Crystal, Case, Functional, Remark, Transition level above valence band of Si0.75Ge0.25 (0/-2) [eV]
near-interface V_Si in a SiO2/Si0.75Ge0.25(110) stack (Si0.75Ge0.25 strained to Si), "located in Si0.75Ge0.25, interface 1 at a distance of 2.9 Å", HSE06 hybrid DFT, one site in one model; includes a wider rearrangement of the stack; its rebonding leaves an atom further out short of a bond; this method missed its lab check, 0.74